First-principles data

When a Zn atom (bonded to 5 O; to 4 O without the defect; 3.77 Å from the defect) at an O vacancy (charge 0; the missing O was bonded to 2 Ga and 1 Zn; nearest metals Zn at 1.4 Å, Ga at 1.6 Å, Ga at 2.6 Å, Ga at 3.2 Å and Zn at 3.5 Å) in amorphous InGaZnO4 (cooled at 3 K/ps) is calculated with r²SCAN (remark: not checked against measurements; a learned potential made the glass; with the core hole its sign may differ), the initial-state ΔBE(Zn 1s) vs. the Zn mean in the defect-free film is -0.43 eV and the initial-state chemical shift of the Zn 1s XPS binding energy from the same atom's defect-free value is -0.06 eV.
When a Zn atom (bonded to 4 O; 3.22 Å from the defect) at interstitial H (charge -1; as a hydroxyl; nearest metals Zn at 2.5 Å, Zn at 2.7 Å, Zn at 2.8 Å, Ga at 2.9 Å and Ga at 3.0 Å) in amorphous gallium zinc oxide with an atomic Ga:Zn ratio of 1:2 is calculated with r²SCAN (remark: not checked against measurements; a learned potential made the glass; it may ionize in a larger cell; metals trap two of the electrons, and in HSE06 such forms are almost never as stable as charge +1; without the cell's charged background, about 0.2 eV higher per unit of positive charge; with the core hole its sign may differ), the initial-state ΔBE(Zn 1s) vs. the Zn mean in the defect-free film is -0.42 eV and the initial-state chemical shift of the Zn 1s XPS binding energy from the same atom's defect-free value is -0.25 eV.